DFT results

Compound & Space group & System & Method & Remark & (-/2-) charge transition level above the VBM [eV] & (-/2-) charge transition level below the CBM [eV] \\
\hline
wurtzite AlN & P63mc & W on Al's site, net spin 4 μB at charge -1 and 5 μB at charge -2 & HISS & this method missed its lab check & 5.76 & 0.86 \\